When orthorhombic Y$_{2}$P$_{4}$O$_{13}$ (010) (C222$_{1}$, No. 20) (2 O termination above P$_{2}$O$_{2}$) is calculated with r2SCAN meta-GGA, the offset of occupied surface levels above the VB edge is 1.03 eV, the empty surface state depth below E$_{C}$ is 0.15 eV and the direction-averaged surface stress (tensile positive) is 1.2 N/m. When the (001) surface of NaCa2IO6 (P21/c) (ending in Ca over O) is calculated with r2SCAN meta-GGA, the offset of occupied surface levels above the VB edge is 0.27 eV, the empty surface state depth below E$_{C}$ is 0.25 eV and the direction-averaged surface stress (tensile positive) is 0.1 N/m. We ran r2SCAN meta-GGA on orthorhombic NH$_{4}$BePO$_{4}$ (010) (Pna2$_{1}$, No. 33) (H termination above O, H and N) and found that its offset of occupied surface levels above the VB edge is 0.17 eV, its empty surface state depth below E$_{C}$ is 0.11 eV and its direction-averaged surface stress (tensile positive) is -0.1 N/m. When trigonal SrRu$_{2}$O$_{6}$ (10-10) (P-31m, No. 162) (2 O termination above Ru) is calculated with r2SCAN meta-GGA, the offset of occupied surface levels above the VB edge is 0.68 eV and the direction-averaged surface stress (tensile positive) is -0.2 N/m. When tetragonal Pb$_{9}$O$_{4}$Br$_{10}$ (001) (P4/n, No. 85) (Br (out of 5 Br) termination above half a layer of Br, 4 Br (out of 5 Br) and 4 Pb) is calculated with r2SCAN+rVV10, the offset of occupied surface levels above the VB edge is 0.11 eV and the direction-averaged surface stress (tensile positive) is 0.2 N/m. We ran r2SCAN meta-GGA on the (0001) surface of PdHfF6 (R-3) (ending in half a plane of Pd over 3 F) and found that its offset of occupied surface levels above the VB edge is 0.36 eV, its empty surface state depth below E$_{C}$ is 0.30 eV and its direction-averaged surface stress (tensile positive) is 0.0 N/m. We ran r2SCAN meta-GGA on tetragonal BaAu$_{2}$O$_{4}$ (001) (I4$_{1}$/a, No. 88) (half a layer of Au termination above 2 O) and found that its offset of occupied surface levels above the VB edge is 0.90 eV, its empty surface state depth below E$_{C}$ is 0.35 eV and its direction-averaged surface stress (tensile positive) is -0.5 N/m. When the (100) surface of CaSeO4 (Cmce) (ending in O over CaSeO2) is calculated with r2SCAN meta-GGA, the offset of occupied surface levels above the VB edge is 0.19 eV and the direction-averaged surface stress (tensile positive) is 0.8 N/m. We ran r2SCAN meta-GGA on monoclinic CsLa(SO$_{4}$)$_{2}$ (10-2) (P2$_{1}$/c, No. 14) (O termination above O, O and SO) and found that its offset of occupied surface levels above the VB edge is 0.41 eV, its empty surface state depth below E$_{C}$ is 0.11 eV and its direction-averaged surface stress (tensile positive) is 0.6 N/m. When trigonal Na$_{2}$GeTeO$_{6}$ (10-11) (P-31c, No. 163) (O termination above Na) is calculated with r2SCAN meta-GGA, the offset of occupied surface levels above the VB edge is 1.35 eV, the empty surface state depth below E$_{C}$ is 0.10 eV and the direction-averaged surface stress (tensile positive) is 0.0 N/m. We ran r2SCAN meta-GGA on orthorhombic K$_{2}$PdS$_{2}$ (010) (Immm, No. 71) (S termination above K$_{2}$Pd) and found that its offset of occupied surface levels above the VB edge is 0.93 eV and its direction-averaged surface stress (tensile positive) is -0.4 N/m. When cubic Mg$_{3}$NF$_{3}$ (210) (Pm-3m, No. 221) (half a layer of MgF$_{2}$ termination above Mg$_{2}$NF) is calculated with r2SCAN meta-GGA, the offset of occupied surface levels above the VB edge is 1.24 eV, the empty surface state depth below E$_{C}$ is 0.92 eV and the direction-averaged surface stress (tensile positive) is 0.3 N/m. We ran r2SCAN meta-GGA on triclinic CaMgP$_{2}$O$_{7}$ (101) (P-1, No. 2) (2 O termination above Mg) and found that its offset of occupied surface levels above the VB edge is 0.40 eV and its direction-averaged surface stress (tensile positive) is 1.4 N/m. We ran r2SCAN meta-GGA on β-Sn$_{2}$P$_{2}$O$_{7}$ (010) (P-1, No. 2) (half a layer of O termination above Sn) and found that its offset of occupied surface levels above the VB edge is 0.22 eV and its direction-averaged surface stress (tensile positive) is 0.7 N/m. We ran r2SCAN+rVV10 on the (101) surface of C5H10N7NaO2 (P-1) (ending in H (out of NaH) over O (out of H2O), 2 H (out of H2O), N, CN, Na (out of NaH) and N) and found that its offset of occupied surface levels above the VB edge is 0.14 eV, its empty surface state depth below E$_{C}$ is 0.11 eV and its direction-averaged surface stress (tensile positive) is 0.1 N/m. When monoclinic BaGa$_{2}$Si$_{2}$O$_{8}$ (11-1) (C2/c, No. 15) (O termination above GaSi, 2 O and 4 O) is calculated with r2SCAN meta-GGA, the offset of occupied surface levels above the VB edge is 0.53 eV, the empty surface state depth below E$_{C}$ is 0.11 eV and the direction-averaged surface stress (tensile positive) is 0.1 N/m. When stibnite Sb$_{2}$S$_{3}$ (101) (Pnma, No. 62) (S termination above S) is calculated with r2SCAN+rVV10, the offset of occupied surface levels above the VB edge is 0.14 eV and the direction-averaged surface stress (tensile positive) is 0.2 N/m. When rhombohedral La$_{4}$Ge$_{3}$S$_{12}$ (11-20) (R3c, No. 161) (S (out of LaS$_{2}$) termination above LaS (out of LaS$_{2}$) and GeS) is calculated with r2SCAN meta-GGA, the offset of occupied surface levels above the VB edge is 0.40 eV and the direction-averaged surface stress (tensile positive) is 1.2 N/m. When tetragonal Ba$_{2}$SrWO$_{6}$ (100) (I4/m, No. 87) (O termination above O and Ba$_{2}$SrWO$_{2}$) is calculated with r2SCAN meta-GGA, the offset of occupied surface levels above the VB edge is 0.60 eV and the direction-averaged surface stress (tensile positive) is 0.3 N/m. We ran r2SCAN+U on triclinic BiMnVO$_{5}$ (100) (P-1, No. 2) (BiO termination above O) and found that its offset of occupied surface levels above the VB edge is 0.21 eV and its direction-averaged surface stress (tensile positive) is 0.1 N/m. We ran r2SCAN meta-GGA on cubic Zn$_{2}$Ge$_{3}$O$_{8}$ (210) (P4$_{3}$32, No. 212) (O termination above half a layer of Zn and Ge$_{2}$O$_{3}$) and found that its offset of occupied surface levels above the VB edge is 0.78 eV and its direction-averaged surface stress (tensile positive) is -0.4 N/m. We ran r2SCAN+rVV10 on monoclinic Rb$_{3}$BAs$_{2}$ (110) (C2/c, No. 15) (RbAs termination above Rb) and found that its offset of occupied surface levels above the VB edge is 0.17 eV and its direction-averaged surface stress (tensile positive) is 0.1 N/m. When monoclinic PdAu$_{2}$F$_{8}$ (010) (P2$_{1}$/c, No. 14) (F termination above Au) is calculated with r2SCAN meta-GGA, the offset of occupied surface levels above the VB edge is 0.13 eV and the direction-averaged surface stress (tensile positive) is -0.1 N/m. When orthorhombic SrCu$_{2}$O$_{3}$ (111) (Cmmm, No. 65) (O termination above Cu) is calculated with r2SCAN meta-GGA, the offset of occupied surface levels above the VB edge is 0.11 eV, the empty surface state depth below E$_{C}$ is 0.30 eV and the direction-averaged surface stress (tensile positive) is 0.8 N/m.